Computed values

With r²SCAN, we obtain for CuIn5 intermetallic [P4/mmm] a calculated band gap of 0.00 eV.
With GGA-PBEsol, we obtain for the potassium lanthanum tin oxide KLaSn2O6 [P4/mmm] a calculated band gap of 1.45 eV.